DFT results

We ran DFT-HSE06 on PtCu2Al2 (space group P3m1, #156) and found that its D(E) averaged from about 0.2 eV below to about 0.2 eV above EF is 0.263 states/eV per atom.
We ran DFT (LDA) on ScIr3Al2 (space group P4/mmm, #123) and found that its formation enthalpy is -0.98 eV atom⁻¹.